* amorphous In-Ga-Zn-O (In:Ga:Zn = 1:3:6), Zn atom (bonded to 4 O; 3.15 Å from the defect) at an O vacancy holding two H (charge +2; as one H on metal and a hydroxyl; the missing O was bonded to 3 In and 1 Zn; nearest metals In at 2.2 Å, In at 2.4 Å, Zn at 2.5 Å, In at 3.1 Å and In at 3.2 Å): r²SCAN (remark: such values missed their lab check; a learned potential made the glass) ⁶⁷Zn quadrupole coupling constant (C_Q) 17.9 MHz, EFG tensor asymmetry 0.43
* (10-10)-cut slab of B4 (wurtzite, P63mc) ZnO with 6 cationic layers and vacuum on both sides, 1 Be_Zn in a bare 2×1 cell of 34 Å², dopants in the innermost layers: r2SCAN+rVV10 (remark: not checked against measurements; the k-mesh can miss a band edge) E_vac − E_VBM at the surface with the higher E_vac 5.98 eV, ionization energy (IE) on the side with the lower vacuum energy 5.89 eV, depth of the conduction band minimum below the higher of the two surface vacuum levels 4.80 eV, electron affinity (EA) on the lower-vacuum-level side 4.71 eV, computed energy gap (counting any surface states) 1.2 eV
* wurtzite zinc(II) oxide [P6₃mc, hexagonal], silver substituting for zinc neighboring aluminum substituting for zinc (Ag_Zn–Al_Zn), charge +1, C1 symmetry, local vibrational mode: the 7th highest of 8, in a phonon gap: r²SCAN proportion of the vibrational mode's kinetic energy localised on the aluminum of the defect 0.30, mode kinetic energy fraction on O at 1.80 Å from the defect Al atom (higher value of 2 such neighbors) 0.15, fraction of the mode's kinetic energy on an O atom 1.80 Å from the defect's Al (smaller fraction of 2 such atoms) 0.10, kinetic energy fraction of the mode localized on a Zn atom near the defect 0.07, fraction of the mode's kinetic energy on one O atom 1.79 Å from the defect Al atom 0.06, fraction of the mode's kinetic energy on one O atom 1.75 Å from the defect Al atom 0.04
* θ-aluminum oxide, fluorine substituting for oxygen neighboring an interstitial hydrogen atom (F_O–Hᵢ), charge -1, spin 1/2, on the O site with 3 Al at a mean 1.83 Å, about C1 symmetry, nucleus: Al with 6 O at 1.79 to 2.03 Å, 3.24 Å from the atom with the most spin: HSE06 (remark: this charge is never the stable one; the isotropic part lacks core polarization) ²⁷Al principal hyperfine constant Aii (smallest in magnitude) 68.7 MHz, ²⁷Al principal hyperfine constant Aii (middle in magnitude) 68.8 MHz, principal ²⁷Al hyperfine coupling of largest magnitude 76.7 MHz
* amorphous InGaZnO4 with 6.9 OH per nm², band of the torsion of OH bonded to Ga (one mode per cell) at the reacting site before the step O-H* + Si(OEt)4 → O-Si(OEt)3* + EtOH, 1.2 nm² cell: r2SCAN+rVV10 (remark: such values missed their lab check in r2SCAN+rVV10; one small patch, and a learned potential made the glass) harmonic vibrational wavenumber ν̃ 521 cm-1, harmonic wavenumber after deuteration (H → D) 380 cm-1
* zinc-blende SiGe [F-43m], Cd on Si's site, an ordered alloy, charge 0, spin 1, about C3v symmetry, nucleus: Ge with 4 Si at 2.40 to 2.41 Å, 3.81 Å from the atom with the most spin, mean of 6 alike: DD-PBE0 on HSE06 geometries (remark: the ground state is unsure; probably depends on the cell's size; the isotropic part lacks core polarization) ⁷³Ge isotropic HF parameter a -2.06 MHz, anisotropic ⁷³Ge hyperfine coupling constant b (A∥ = a + 2b) -0.96 MHz
* the intermediate in the aqueous cleavage of the Si-H bond of SiH(GeH3)2-H (a cluster model of SiGe) by F⁻ with NH4⁺, 3 further explicit waters, etchant at 1 mol/L, its parts already together, associative path; at this point: adduct: ωB97M-V/SMD//B3LYP-D4 Si–H(leaving group) Wiberg bond index 0.90, IAO partial charge of the central Si 0.61 e, q_IAO(leaving H) -0.17 e, WBI(Si–F, new bond) 0.32
* CHOH/Rh(111) with 1.3 acac nm⁻² preadsorbed, 1.57 nm² cell, acac: acetylacetonate: rev-vdW-DF2 (remark: this method missed its lab check on clean surfaces; the clean surface's cell may differ in width) adsorption energy relative to that on the clean surface (positive = destabilized) -0.28 eV
* clean AlN(000-1)-2×2 with Al adatoms, reaction C3H8(g) → CH(CH3)2* + H* (dissociative adsorption; CH(CH3)2 goes to the Al adatom and H to the N rest atom) at an adatom and the nearest rest atom (bare Al and bare N), 1.00 nm² cell: r2SCAN+rVV10 zero-point correction to Ea from the adsorbed state -0.19 eV, zero-point correction to ETS, with the separated reactants as the zero of energy -0.15 eV, ΔE_ZPE of adsorption, prior to reaction 0.03 eV, ΔZPE of reaction (separated reactants → product) 0.01 eV
* bare anatase TiO2(101), Cl atom (bonded to Zr) of intact adsorbed ZrCl4, coverage 0.86 per nm²: r2SCAN ΔSCF on r2SCAN+rVV10 geometries (remark: its lab check passed, but had no case like this) EB(Cl 2p3/2) (adsorbate-free surface E_vac = 0, calibrated to one experimental line) 203.42 eV
* reaction Ir(C2H4)2(acac)(g) + N2H4(g) → Ir(s) + 5/2 C2H4(g) + 2 HCN(g) + 2 CO(g) + 7/2 H2(g), acac: acetylacetonate: ωB97M-V with measured sublimation enthalpies (remark: this method missed its lab check) ΔH_298K for the reaction 3.64 eV
* interstitial O near the monoclinic ZrO₂(001)/amorphous SiO₂ interface, 2.4 Å into the monoclinic ZrO2 from interface 1, bonded to 1 O at charge +2, bonded to 1 Si + 1 Zr at charge -2: HISS (remark: one site in one model; the defect moves or rebonds away from this site; the same calculation in HSE06 missed its lab check) E(0/-2) − Ev, m-ZrO₂ 2.77 eV